We ran PBE0-D3(BJ)//ωB97X-D3(BJ) on the gas-phase dissociative electron attachment e⁻ + SiH(OMe)3 → SiH(OMe)2⁻ + OCH3 (remark: not checked against measurements) and found that its 0 K thermochemical threshold energy is 3.72 eV.

When electron-impact cracking of Zr(O)H gas to ZrH⁺ + O + 2e⁻ is calculated with ωB97M-V//ωB97X-D3(BJ) (remark: not checked against measurements; unsure, as CCSD(T) disagrees), the 0 K thermochemical threshold energy is 14.29 eV.

We ran ωB97M-V//ωB97X-D3(BJ) on dissociative electron capture by gaseous ZrF$_2$Cl$_2$ to give ZrF$_2$Cl + Cl⁻ (remark: not checked against measurements) and found that its 0 K thermochemical threshold energy is 1.41 eV.

When the gas-phase dissociative ionization e⁻ + Se(NEtMe)(OH) → Se(NEtMe)⁺ + OH + 2 e⁻ is calculated with r2SCAN-D4//ωB97X-D3(BJ) (remark: not checked against measurements), the 0 K thermochemical threshold energy is 10.07 eV.

When dissociative electron capture by gaseous SiHClBr to give SiClBr + H⁻ is calculated with ωB97M-V//ωB97X-D3(BJ) (remark: not checked against measurements), the 0 K thermochemical threshold energy is 1.10 eV.

We ran PBE0-D3(BJ)//ωB97X-D3(BJ) on the gas-phase dissociative electron attachment e⁻ + InF3(PMe3) → InF2(PMe3)⁻ + F (remark: not checked against measurements) and found that its 0 K thermochemical threshold energy is 2.50 eV.

When the gas-phase ion-pair formation e⁻ + SnMeBr2 → SnBr2⁻ + CH3⁺ + e⁻ is calculated with r2SCAN-D4//ωB97X-D3(BJ) (remark: not checked against measurements), the 0 K thermochemical threshold energy is 9.33 eV.

We ran r2SCAN-D4//ωB97X-D3(BJ) on the gas-phase dissociative ionization e⁻ + BCl3(py) → BCl2(py)⁺ + Cl + 2 e⁻ (py: pyridine) (remark: not checked against measurements) and found that its 0 K thermochemical threshold energy is 9.73 eV.

We ran r2SCAN-D4//ωB97X-D3(BJ) on dissociative electron capture by gaseous RhH(CO)$_3$ to give Rh(CO)$_3$ + H⁻ (remark: not checked against measurements) and found that its 0 K thermochemical threshold energy is 2.28 eV.

When the gas-phase dissociative electron attachment e⁻ + c-C4H2F4 → C4HF4⁻ (SMILES FC1(F)[C]=CC1(F)F) + H (parent molecule: 3,3,4,4-tetrafluorocyclobutene) is calculated with CCSD(T)//ωB97X-D3(BJ) (remark: not checked against measurements), the 0 K thermochemical threshold energy is 2.29 eV.

When the gas-phase dissociative electron attachment e⁻ + GeH3(SiMe3) → GeH2(SiMe3) + H⁻ is calculated with r2SCAN-D4//ωB97X-D3(BJ) (remark: not checked against measurements), the 0 K thermochemical threshold energy is 2.65 eV.

We ran r2SCAN-D4//ωB97X-D3(BJ) on the gas-phase ion-pair formation e⁻ + SiF(OMe)3 → SiF(OMe)2⁺ + OCH3⁻ + e⁻ (remark: not checked against measurements) and found that its 0 K thermochemical threshold energy is 10.61 eV.